Calculated properties

According to r²SCAN, rhombohedral Pd₃AuZn₃In (space group R3m) has an incompressibility of 146 GPa.
At the r²SCAN level, cubic Lu₄Ir₂N (space group Fd3̄m) shows a density ρ of 14.14 g/cm³, a decomposition energy (negative if stable) of 126 meV atom⁻¹, a cohesion energy of 6.29 eV per atom and a total DOS at the Fermi energy of 0.65 per eV per atom.
At the r²SCAN level, rhombohedral Ru(CO)₂(CN)₂ (space group R3̄m) shows a volume of 20.4 Å^3/atom.
At the r2SCAN+rVV10 level, the (001) monoclinic Na₃SbO surface (space group P2₁) shows a specific surface energy of 0.54 J/m^2.
At the r2SCAN+rVV10 level, hexagonal Bi₂Se₃ (space group P6₃mc) shows a formation energy per atom of -0.43 eV per atom. Measurements on Bi2Se3 (R-3m) find a formation enthalpy of -33.45 kcal/mol (298 K, thermochemical measurement).
At the HSE06 level, CuAlO2 (space group I-4m2) shows a magnetic moment per atom of 0.00 μB per atom.
According to r²SCAN, the (311) surface of PbIr2S4 (space group Fd-3m) has a specific surface energy of 0.57 J/m^2.
At the r²SCAN level, triclinic Cs₂PtTe₂S (space group P1̄) shows an elastic shear modulus of 8 GPa and a tensile modulus of 20 GPa.
According to r2SCAN+rVV10, Nd6IrTe5 (space group C2/m) has an elastic shear modulus of 32 GPa and a tensile modulus of 81 GPa.
According to HSE06, CsGaSe₂-mC64 has a magnetic moment per atom of 0.00 μB per atom.
According to HSE06, Sc2V2O7 (space group Fd-3m) has a volume of 10.3 Å^3/atom.
At the r2SCAN+rVV10 level, hexagonal CuNbW₂Se₆ (space group P6₃/mcm) shows an incompressibility of 86 GPa.
At the r2SCAN+rVV10 level, Cu4ZnGa2GeS8 (space group P-42m) shows an incompressibility of 89 GPa.
At the HSE06 with spin-orbit coupling level, orthorhombic SiS (space group Cmcm) shows a calculated energy band gap of 0.74 eV.
At the r²SCAN level, cubic BaSc₁₅C₁₀ (space group Im3̄m) (remark: the magnetic order is undecided) shows a site magnetic moment (max.) of 0.07 μB, a spontaneous magnetization of 0.03 T and a magnitude of the spin polarisation P at the Fermi energy of 79 %.
At the r²SCAN level, SnTaN2 (space group P63/mmc) shows an incompressibility of 174 GPa.
At the r²SCAN level, the (411̄) monoclinic Bi₄Ti₃O₁₂ surface shows a specific surface energy of 0.93 J/m^2.
According to r²SCAN, TaMo3PdHg (space group P2/m) has a formation energy per atom of -0.03 eV per atom.
At the r²SCAN level, hexagonal KZnSiO₂(BO₃) (space group P6₅) (spin polarization neglected) shows a density ρ of 2.26 g/cm³ and a cohesion energy of 5.41 eV per atom.
At the r²SCAN level, tetragonal Ni₂Pt₉CuZn₃Al (space group P4/mmm) shows an elastic shear modulus of 74 GPa and a tensile modulus of 198 GPa.
At the r2SCAN+rVV10 level, orthorhombic BaLa₇As₆S₂ (space group Pmmm) shows a density ρ of 5.76 g/cm³, a decomposition energy (negative if stable) of 26 meV atom⁻¹, a cohesion energy of 5.51 eV per atom and a total DOS at the Fermi energy of 0.18 per eV per atom.
According to an optimally tuned hybrid with spin-orbit coupling, kesterite Cu₂BeSnS₄ has a calculated energy band gap of 2.03 eV.
According to r2SCAN+rVV10, a neutral vacant Te site in rhombohedral Sr₆Cd₂As₂Te₅ (space group R3̄m) (remark: unsure) has a vacancy-induced change in total magnetic moment of 0.00 μB.
At the r2SCAN+rVV10 level, AlTaO4 (space group C2/m) shows a density ρ of 6.44 g/cm³, a decomposition energy (negative if stable) of 31 meV atom⁻¹ and a cohesion energy of 7.12 eV per atom. As measured, AlTaO4 (alumotantite, Pbcn) has a density of 7.47 g/cm³.
At the r²SCAN level, the (011̄1) trigonal Sc₂O₂Se surface (space group P3̄m1) shows an IP of 4.91 eV.
According to r2SCAN+rVV10, against HSE06's band edges, a H interstitial defect in rhombohedral BeGaAsTe (space group R3m) has a donor energy level below the bottom of the conduction band of 0.86 eV, an acceptor level above the VBM of 0.88 eV, a deepest defect level measured from the nearest band edge of 0.86 eV and a H⁺ interstitial formation energy at the valence band edge of 1.22 eV.
At the r²SCAN level, orthorhombic Ca₃DyS₄ (space group Pmmm) shows a density ρ of 3.83 g/cm³, a decomposition energy (negative if stable) of 19 meV atom⁻¹ and a total DOS at the Fermi energy of 0.24 per eV per atom.
According to r²SCAN, tetragonal BaSc₂O (space group P4̄m2) has a volume of 29.5 Å^3/atom.
According to r2SCAN-L, monoclinic ScSbO₄ (space group P2/c) (element: O) has a derivative of the average ¹⁷O chemical shielding with respect to volume strain of -5.54 ppm per % and a largest ¹⁷O CSA span of 162 ppm.
At the HSE06+D3 level, tetragonal Zn₂SnSiAs₄ (space group I4̄2m) shows a magnetic moment per atom of 0.00 μB per atom.
At the r2SCAN+rVV10 level, triclinic PbTiSnO₆ (space group P1̄) shows a density ρ of 7.31 g/cm³, a decomposition energy (negative if stable) of 23 meV atom⁻¹ and a cohesion energy of 5.27 eV per atom.
At the r2SCAN+rVV10 level, CsLa3Al2Si2Te2 (space group R-3m) shows a density ρ of 5.12 g/cm³, a cohesion energy of 4.62 eV per atom and a total DOS at the Fermi energy of 0.41 per eV per atom.